Calculated properties

* rock-salt PbTe [Fm-3m], +1.2% uniaxial strain along [001]: CHGNet 0.3.0 (machine-learned potential) lowest zone-center optical phonon frequency (negative if imaginary) 22.40 cm^-1